| compound | symmetry | case | theory | remark | result |
|---|---|---|---|---|---|
| Pd2Ge | P6_3/mmc, #194 | - | LAK | - | electronic density of states near the Fermi level (within about 0.2 eV) 0.457 states/eV per atom |
| MoRu | P-6m2, #187 | - | TPSS | - | electronic density of states near the Fermi level (within about 0.2 eV) 0.883 states/eV per atom; mean carrier speed at the Fermi energy 5.152 10⁵ m/s |
| Ti4VN5 | R-3m, #166 | (11-20) in-plane biaxial strain of +2.25%, no out-of-plane cell relaxation | r²SCAN | - | electronic density of states near the Fermi level (within about 0.2 eV) 0.489 states/eV per atom; ΔE vs. the undeformed cell 19.74 meV/atom; average in-plane stress (tensile positive) 14.75 GPa |
| ZrTaTi2Si4 | Pmmm | - | LDA (VWN) | - | electronic density of states near the Fermi level (within about 0.2 eV) 0.565 states/eV per atom |
| ZrTa3Si4 | Pm, #6 | - | optB86b-vdW | - | electronic density of states near the Fermi level (within about 0.2 eV) 0.536 states/eV per atom |
| VNbN2 | P3m1, #156 | pressure: 3 GPa | PBE | - | electronic density of states near the Fermi level (within about 0.2 eV) 0.539 states/eV per atom; mean carrier speed at the Fermi energy 2.673 10⁵ m/s |
| Fe2AsBr | P-6m2, #187 | - | rev-vdW-DF2 | - | electronic density of states near the Fermi level (within about 0.2 eV) 0.920 states/eV per atom; mean carrier speed at the Fermi energy 2.025 10⁵ m/s; near-EF spin polarization -53.21 %; largest local magnetic moment (spin contribution) 1.850 μB |
| MnB2VO6 | R-3, #148 | - | LDA+U | - | electronic density of states near the Fermi level (within about 0.2 eV) 0.330 states/eV per atom; near-EF spin polarization 100 %; largest local magnetic moment (spin contribution) 4.206 μB |
| BiNi | P6_3/mmc, #194 | same cell size and shape as BiPd | WC | - | electronic density of states near the Fermi level (within about 0.2 eV) 0.760 states/eV per atom; mean carrier speed at the Fermi energy 5.341 10⁵ m/s; largest local magnetic moment (spin contribution) 0.000 μB |
| calcium copper oxychloride | I4/mmm, #139 | biaxial ε∥ = +2%, (001) plane | LDA | - | electronic density of states near the Fermi level (within about 0.2 eV) 0.136 states/eV per atom; ΔE vs. the undeformed cell 8.018 meV/atom |
| hcp hafnium | - | pressure: 4.5 GPa | LDA | - | electronic density of states near the Fermi level (within about 0.2 eV) 0.808 states/eV per atom; mean carrier speed at the Fermi energy 3.392 10⁵ m/s; direction-averaged ωp 4.342 eV; in-plane Drude plasma frequency 4.233 eV; Drude ħω_p (c-axis component) 4.552 eV; orientationally averaged ρλ figure of merit 13.21 10⁻¹⁶ Ω m² |
| AgCuAl | P3m1, #156 | - | LDA | doubtful: the k-mesh, or the interpolation on it, may be too coarse | electronic density of states near the Fermi level (within about 0.2 eV) 0.295 states/eV per atom |
| LaAgCu | P-6m2, #187 | under +1.5% shear between [1-100] and [11-20] | PBE | - | electronic density of states near the Fermi level (within about 0.2 eV) 0.716 states/eV per atom; mean carrier speed at the Fermi energy 4.757 10⁵ m/s; ΔE vs. the undeformed cell 0.058 meV/atom; shear stress component 0.110 GPa |
| AuIn4 | Ccce, #68 | - | r²SCAN | - | electronic density of states near the Fermi level (within about 0.2 eV) 0.375 states/eV per atom |
| Au2Ag | P6_3/mmc, #194 | - | WC | - | electronic density of states near the Fermi level (within about 0.2 eV) 0.250 states/eV per atom |
| ordered GeS1.5Se0.5 | P3m1, #156 | - | r²SCAN | - | electronic density of states near the Fermi level (within about 0.2 eV) 0.102 states/eV per atom |